1. hexagonal Cs4SnPBr3 (space group P-6m2, no. 187): r²SCAN+rVV10 (remark: doubtful) density of states within about 0.2 eV of the Fermi level 0.187 states/eV per atom
2. rhombohedral Mg5Zn2O7 (space group R-3m, no. 166), +3% uniaxial strain along [11-20]: GGA-PBEsol energy relative to the unstrained cell 6.482 meV/atom, uniaxial stress, positive in tension 7.356 GPa